DFT results

r2SCAN gives the HfV2N3 (011) surface in No. 71 a surface energy of 2.20 J/m². r2SCAN+rVV10 predicts that CsNaBa2Hg2Te2Se2F2 in Cm has a volume of 29.8 Å³ per atom. r2SCAN gives the Ni4B3 (013) surface in No. 62 (without spin polarization) a work function of 5.15 eV. an optimally tuned hybrid (PBE-based, with a spin-orbit correction) gives Li3BaCaPN4 in No. 4 a theoretical excess of the least direct gap over the band gap, by the optimally tuned hybrid of 0.01 eV. HSE06 gives AlGeTe in No. 166 a theoretical least direct gap of 1.26 eV and a theoretical band gap with spin-orbit coupling of 1.19 eV. r2SCAN gives the beta-MoB2 (10-14) surface a surface energy of 2.40 J/m². r2SCAN gives NbGeB in No. 63 a magnetic moment of 0.00 μB per atom. r2SCAN predicts that AlSn3SbI8Cl4 in No. 147 has a density of 3.99 g/cm³, an energy above competing phases of 38 meV/atom and a cohesive energy of 2.65 eV/atom. HSE06 gives CuGa3As2Te2 in No. 115 a theoretical band gap of 0.93 eV. r2SCAN+rVV10 gives CsBa3Si4 in No. 59 a volume of 32.5 Å³ per atom. r2SCAN+rVV10 gives TlCrReO8 in No. 147 a theoretical band gap of 2.30 eV. r2SCAN+rVV10 gives Sr2YS3 in No. 164 a magnetic moment of 0.00 μB per atom. band alignment in G0W0 (on r2SCAN's bands) predicts that the InBrF2 (110) surface in No. 74 (remark: about 0.4 eV less on a face of like energy) has an ionisation energy by G0W0 of 9.12 eV and an electron affinity by G0W0 at the most stable face of 6.02 eV. r2SCAN gives Ni3Si2 in No. 62 a density of 6.69 g/cm³, an energy above competing phases of 41 meV/atom, a cohesive energy of 5.13 eV/atom and a states at Fermi level of 0.51 per eV per atom. In experiments on Ni3Si2 (orthorhombic, Cmc21), the density is 6.75 g/cm³. r2SCAN predicts that the Dy15AsO24 (111) surface in No. 1 has a surface energy of 1.09 J/m². r2SCAN gives La23TcO24(SO)(O2)11 in No. 6 a formation energy of -3.03 eV per atom.